DFT results

## Al5Mn2 (space group R-3m)
r²SCAN results
mean density of states in a window of roughly ±0.4 eV centred on E_F: 0.375 states/eV per atom

## TiV3N2 (space group Imma)
GGA-PBEsol results
mean density of states in a window of roughly ±0.4 eV centred on E_F: 0.811 states/eV per atom